Simulation summary

PBEsol predicts that V$_6$MnCo (Cmmm) (at 7.5 GPa) has a DOS within ~0.4 eV of E$_F$ of 0.821 states/eV per atom. r2SCAN predicts that CoFeBi$_2$O$_8$ (Cmmm) (under biaxial strain of +2.25% in the (100) plane, other dimensions fixed) has a DOS within ~0.4 eV of E$_F$ of 0.242 states/eV per atom, a spin polarisation in the vicinity of the Fermi level of -19.63 %, a largest atomic spin magnetic moment of 2.180 μ_B, a strain energy of 13.72 meV per atom and a half-trace of the in-plane stress tensor (compression negative) of 8.307 GPa. r2SCAN+D3(BJ) predicts that Os$_3$O$_6$Br$_5$Cl (Fmm2) (ε_[100] = +2%, uniaxial) has a DOS within ~0.4 eV of E$_F$ of 0.665 states/eV per atom and a uniaxial tensile stress (negative in compression) of 2.547 GPa. HSE06 predicts that Zr3Au3Zn3Al2Ga (P-1) (on the lattice of Ti3Au3Zn3Al2Ga) has a DOS within ~0.4 eV of E$_F$ of 0.357 states/eV per atom. vdW-DF2 gives Cd2Sn2HgTe5 (P-1) (P-1 order with 56% unlike pairs) a DOS within ~0.4 eV of E$_F$ of 0.281 states/eV per atom. r2SCAN predicts that Hf$_6$Zn$_4$InPb (I4/mmm) (under biaxial strain of +3% in the (001) plane, other dimensions fixed) has a DOS within ~0.4 eV of E$_F$ of 0.736 states/eV per atom and a half-trace of the in-plane stress tensor (compression negative) of 6.405 GPa. r2SCAN predicts that CaYCo (Cmcm) (alternating spin-up and spin-down (001) planes) has a DOS within ~0.4 eV of E$_F$ of 0.846 states/eV per atom, a largest atomic spin magnetic moment of 1.341 μ_B and a total energy with respect to the ferromagnetically initialised solution of 152.7 meV per Co atom. PBEsol gives Ag$_4$Si$_2$TeSe$_5$ (Cm) a DOS within ~0.4 eV of E$_F$ of 0.116 states/eV per atom.